Computed values

r2SCAN+rVV10 run on freestanding ZrO₂ membrane with (101) faces and 5 cation layers, derived from the tetragonal P42/nmc polymorph, HCl adsorbed on both surfaces at 3 per 45 Å² each, indexed to lattice parameters 3.6, 3.6 and 5.2 Å (remark: not checked against measurements; sensitive to the arrangement of H) finished: absolute electrostatic potential energy difference between the vacuum regions on either side of the slab = 0.00 eV, IP − IP_bare (each from the bulk valence band edge and averaged over both faces) = 0.88 eV
LDA on r2SCAN+rVV10 geometries run on freestanding (1̄01)-oriented monoclinic HfO₂ (P21/c) thin film with a thickness of 8 cation layers, 1 H₂O adsorbed on each surface per 35 Å² cell (remark: not checked against measurements; sensitive to the arrangement of H) finished: absolute electrostatic potential energy difference between the vacuum regions on either side of the slab = 0.01 eV
r2SCAN on r2SCAN+rVV10 geometries run on freestanding (001)-oriented monoclinic Hf₀.₅Zr₀.₅O₂ (P21/c) thin film with a thickness of 4 cation layers, hafnium and zirconium occupying alternate planes, 2 H₂O added to each face of the 27 Å² cell (remark: not checked against measurements; sensitive to the arrangement of H) finished: absolute electrostatic potential energy difference between the vacuum regions on either side of the slab = 0.18 eV
r2SCAN+rVV10 run on a free-standing (10-10) film of 6 cation layers cut from wurtzite (P63mc) ZnO, 2×1 cell, with 2 × (O replaced by NH) on each face per 34 Å² cell (remark: not checked against measurements; unsure, as the film's gap is nearly or fully closed in r2SCAN+rVV10; sensitive to the arrangement of H) finished: absolute electrostatic potential energy difference between the vacuum regions on either side of the slab = 0.00 eV
r2SCAN on r2SCAN+rVV10 geometries run on free-standing α-Al₂O₃(112̄0) slab (corundum, R3̄c) with 6 cation layers, HF adsorbed on both surfaces at 4 per 36 Å² each, indexed to lattice parameters 4.8, 4.8 and 13.0 Å (remark: not checked against measurements; some molecules are loosely bound and turn easily; sensitive to the arrangement of H) finished: absolute electrostatic potential energy difference between the vacuum regions on either side of the slab = 0.01 eV
r2SCAN+rVV10 run on freestanding rutile-type TiO₂ (P42/mnm) nanosheet with (110) faces and a thickness of 4 cation layers, 2×1 supercell, 2 × (NH substituted for O) per 38 Å² cell on each surface (remark: not checked against measurements; sensitive to the arrangement of H) finished: absolute electrostatic potential energy difference between the vacuum regions on either side of the slab = 0.00 eV, IP − IP_bare (each from the bulk valence band edge and averaged over both faces) = -1.63 eV
PBEsol on r2SCAN+rVV10 geometries run on substrate-free (2̄01) film of beta-Ga₂O₃ (C2/m) made up of 6 cationic layers, indices based on a 12.2 × 3.0 × 5.8 Å unit cell, 2×1 supercell, coverage of 4 H₂O per 45 Å² on each side (remark: not checked against measurements; some molecules are loosely bound and turn easily; sensitive to the arrangement of H) finished: absolute electrostatic potential energy difference between the vacuum regions on either side of the slab = 0.01 eV
r2SCAN+rVV10 run on freestanding rutile-type GeO₂ (P42/mnm) nanosheet with (101) faces and a thickness of 6 cation layers, 2×1 slab, coverage of 2 HCl per 46 Å² on each face (remark: not checked against measurements; sensitive to the arrangement of H) finished: absolute electrostatic potential energy difference between the vacuum regions on either side of the slab = 0.00 eV, IP − IP_bare (each from the bulk valence band edge and averaged over both faces) = 0.28 eV
r2SCAN on r2SCAN+rVV10 geometries run on free-standing rock-salt (Fm-3m) MgO(100) slab with 8 cation layers, 2×2 slab, coverage of 5 H₂O per 35 Å² on each face (remark: not checked against measurements; some molecules are loosely bound and turn easily; sensitive to the arrangement of H) finished: absolute electrostatic potential energy difference between the vacuum regions on either side of the slab = 0.00 eV
LDA on r2SCAN+rVV10 geometries run on a free-standing (110) film of 8 cation layers cut from cubic (fluorite, Fm-3m) CeO2, with 2 HF taken up on each face per 42 Å² cell (remark: not checked against measurements; sensitive to the arrangement of H) finished: absolute electrostatic potential energy difference between the vacuum regions on either side of the slab = 1.79 eV